DFT results

[PBEsol ΔSCF on r2SCAN+rVV10 geometries] amorphous Al2O3 with 7.2 OH per nm², surface Al atom (bonded to 4 O; 3.0 Å below the adsorbate-free surface's top heavy atom) beside reacted Mo(NtBu)2(NMe2)2 (turned into C12H31MoN4 (with H from the slab, on O)), coverage 0.45 per nm² (remark: its lab check passed, but had no case like this; one small patch, and a learned potential made the glass; the surface is metastable, as it has a lower form; its calibration, in a metal, may not carry over; other products may be lower): core-level Al 2p3/2 binding energy (from the vacuum level of the adsorbate-free surface, calibrated to one measured line) = 79.12 eV
[PBEsol ΔSCF on r2SCAN+rVV10 geometries] Ir(111) with a quarter monolayer of O adsorbed at fcc hollows in a (2×2) pattern, Al atom (in C3H9AlN; bonded to N, and to O and 2 Ir of the surface) of reacted AlH3(NMe3) (split into C3H11AlN (on Ir and O) and H (on Ir)), surface concentration Γ = 0.98 nm⁻² (remark: its lab check passed, but had no case like this; its calibration, in a metal, may not carry over; other products may be lower): core-level Al 2p3/2 binding energy (from the Fermi level, calibrated to one measured line) = 73.00 eV